Computed values

According to WC, CaPb3Ag4Bi4 [Cm] (remark: doubtful: it includes the strain energy of another functional's geometry) has a ΔE_mix vs. P63mc CaAgBi and P63mc PbAgBi of 10.10 meV per atom.